PET-OMat-S (machine-learned potential) gives rocksalt germanium carbide [Fm3̄m] (biaxially strained by +1.5% in the (001) plane) an E(ε) − E(0) of 4.618 meV per atom and an average in-plane normal stress (+ tensile, − compressive) of 4.611 GPa.